DFT results

clean (001) surface of silicon with 2×1 periodicity, reaction Ga(CH3)3(g) → Ga(CH3)2* + CH3* (dissociative adsorption; the two halves go to the two atoms of one dimer) at whichever two nearby dimer atoms give the lowest path (bare Si and bare Si), A = 2.36 nm² per surface cell by RPBE//r²SCAN+rVV10 (remark: not checked against measurements) → adsorption energy before reaction (negative if bound) 0.21 eV, reaction energy ΔE, separated reactants → product -1.94 eV
α-cristobalite SiO₂(101) with 4.9 single Si-OH groups per nm², reaction O-H* + HfCp2Me2 → O-Hf(C5H5)2Me* + CH4 (first ligand exchange), A = 1.63 nm² per surface cell by rev-vdW-DF2//r²SCAN+rVV10 (remark: not checked against measurements) → adsorption energy before reaction (negative if bound) -0.63 eV, ΔE_rxn from the separated reactants to the separated products -2.42 eV, reaction energy from separated reactants to adsorbed products, before desorption -2.59 eV, desorption energy of the gas-phase product 0.17 eV